At the RPBE//rev-vdW-DF2 level, Ru(EtCp)2 adsorbed on Ru(0001) (remark: the same calculation in rev-vdW-DF2 missed its lab check) shows a surface binding energy of the adsorbate, E$_b$ (negative if bound) of 0.58 eV and an energy of formation from Ru(s), CH$_4$(g) and H$_2$(g) of 16.57 eV.
At the r²SCAN+rVV10//rev-vdW-DF2 level, CH$_3$CHCHC(CH$_3$)O adsorbed on NiAl(110) exposing both Al and Ni atoms (remark: the same calculation in rev-vdW-DF2 missed its lab check) shows a surface binding energy of the adsorbate, E$_b$ (negative if bound) of -1.58 eV and an energy of formation from CH$_4$(g), H$_2$O(g) and H$_2$(g) of 4.50 eV.
According to vdW-DF2, H$_2$O$_2$ adsorbate on the clean (111) surface of iridium (coverage 0.98 × 10¹⁴ cm⁻², molecular state) (remark: the same calculation in r2SCAN+rVV10 missed its lab check; at best metastable, as a reacted form is lower in r2SCAN+rVV10) has an adsorption energy, negative when adsorption is favourable of -0.43 eV.
According to HSE06-D3//r²SCAN+rVV10, benzene adsorbed on hydroxylated anatase TiO2(001), with 4.7 terminal OH per nm² (coverage 0.78 × 10¹⁴ cm⁻², molecular state) (remark: not checked against measurements; the real surface's reconstruction is left out) has an adsorption energy, negative when adsorption is favourable of -0.70 eV.
According to HSE06-D3//r²SCAN+rVV10, MgCp2 adsorbed on hydroxylated bixbyite Y2O3(111), with 3.1 bridging OH per nm² (coverage 0.52 per nm², intact) (remark: not checked against measurements; partly dissociated, with a bond stretched by over 18%) has an adsorption energy, negative when adsorption is favourable of -2.10 eV.
According to vdW-DF2, GaEt3 adsorbed on bare Ti(0001) (coverage 0.84 × 10¹⁴ cm⁻², molecular state) (remark: the same calculation in r2SCAN+rVV10 missed its lab check; at best metastable, as a reacted form is lower in r2SCAN+rVV10) has an adsorption energy, negative when adsorption is favourable of -1.67 eV.
According to ωB97M-V//r²SCAN+rVV10, AlMe2(OiPr) adsorbed on amorphous HfO2 with 6.7 OH per nm² (coverage 0.84 × 10¹⁴ cm⁻², molecular state) (remark: not checked against measurements; one small patch, and a learned potential made the glass; counts from the monomer, though the vapour can be largely dimers) has an adsorption energy, negative when adsorption is favourable of -2.79 eV.
At the rev-vdW-DF2//r²SCAN+rVV10 level, the BF$_3$/amorphous InGaZnO$_4$ adsorption system with a bare substrate (coverage 0.86 × 10¹⁴ cm⁻², molecular state) (remark: not checked against measurements; one small patch, and a learned potential made the glass) shows an adsorption energy, negative when adsorption is favourable of -1.55 eV.